Computed values

[r²SCAN+rVV10] tetragonal AlInAs2(001) [zincblende (100)]/cubic LiCl(100): ideal work of separation (W_sep) = 0.26 J m⁻², minimum distance across the interface d_min = 3.00 Å, interface dipole potential = 0.56 eV
[r²SCAN+rVV10] hexagonal MoP(10-11)/rhombohedral RbPrSe2(10-14) (remark: this method failed a lab check: work of separation): ideal work of separation (W_sep) = 1.43 J m⁻²